At the GGA-PBEsol level, the (001) surface plane of Ta2HfC3 (No. 63) (d_slab = 4.5 Å) shows a mean density of states in a window of roughly ±0.2 eV centred on EF of 0.312 states/eV per atom.

At the GGA-PBE level, the (100) surface plane of PtCoGe2 (No. 31) (d_slab = 5.4 Å) shows a mean density of states in a window of roughly ±0.2 eV centred on EF of 0.708 states/eV per atom.